Crystal; Space group; Case; Theory; Remark; Result
monoclinic PdCu4; C2/m, monoclinic; (010) surface plane, 5.5 Å film; r²SCAN; -; "average nearest-neighbor distance 2.512 Å; film thickness measured between the outermost atomic centers 3.796 Å; min. internuclear distance 2.489 Å"
B2 RuAl; Pm-3m, cubic; Pd atom occupying an Al lattice site, 1 in 16; HSEsol; -; average DOS within approximately ±0.4 eV of the Fermi level 0.567 states/eV per atom
trigonal Mg2Sc3Pd4; P-3m1, trigonal; -; PBEsol; -; "average DOS within approximately ±0.2 eV of the Fermi level 0.770 states/eV per atom; arithmetic mean of the Voigt and Reuss shear moduli 20.04 GPa; Young's modulus (Voigt–Reuss–Hill average) 56.19 GPa; second-order elastic constant C11 153.3 GPa; second-order elastic constant C12 84.63 GPa; second-order elastic constant C13 58.65 GPa"
IrPd3Ni4Si8; Cm; -; r²SCAN; -; "a-axis lattice constant 11.79 Å; lattice constant b 6.787 Å; unit-cell edge length c 5.329 Å"
cubic ZrFeZn4; F-43m, cubic; Cr atom occupying a Fe lattice site, 1 in 4; PBEsol; -; ΔE_sub 0.29 eV
NaAlH4; I41/a; (101) surface, 4.5 Å film; r2SCAN+D3(BJ)-ATM; -; conduction band minimum below the vacuum level 1.36 eV
Co3NiSi8; P4/mmm; Al substituting for Co (site 1 of 2), 1 in 12; SevenNet-l3i5 (machine-learned potential); -; ΔE_sub 2.58 eV
tetragonal Pt2Ni3; I4/mmm, tetragonal; (101) surface plane, 10.6 Å film; r²SCAN; -; "average nearest-neighbor distance 2.437 Å; film thickness measured between the outermost atomic centers 9.623 Å; min. internuclear distance 2.343 Å"
rhombohedral CdHgSeTe; R3m, rhombohedral; (11-20) surface plane, 4.5 Å film; HSE06; -; ionization potential 5.85 eV
Au4InGa2; -; (10-11) film, about 11 Å thick (on the ordered crystal's own axes), with Al for the outermost Ga; r²SCAN; -; electron work function 4.41 eV
tetragonal BaSr3Ta4Ir4; I4mm, tetragonal; -; r2SCAN-L; doubtful: it includes the strain energy of another functional's geometry; mixing energy relative to SrTaIr and BaTaIr in the P4/nmm structure 2.878 meV/atom
rhombohedral NaBa3NbO6; R-3c, rhombohedral; neutral interstitial Ba, 44-atom cell, from the pure elements; WC; doubtful: it includes the strain energy of another functional's geometry; formation energy E_f 3.53 eV
GaAl4As2Sb3; R3m; Zn substituting for Ga, 25% Zn; HSE12s; doubtful; "computed largest gap near EF 0.754 eV; total spin magnetic moment of the cell 0.000 μB; largest on-site spin moment 0.000 μB"
hexagonal Mg2Ge; P-62m, hexagonal; (10-10) surface plane, 12.3 Å film; rVV10; -; electron work function 3.80 eV
triclinic In7Al28As12S2Sb21; P1, triclinic; far pair; r2SCAN+SOC; doubtful: it includes the strain energy of another functional's geometry; E_int of the pair (< 0 for attraction) 0.077 eV
Y6In5Ga; Cmmm; (100) surface, 7.8 Å film; HSEsol; -; electron work function 3.82 eV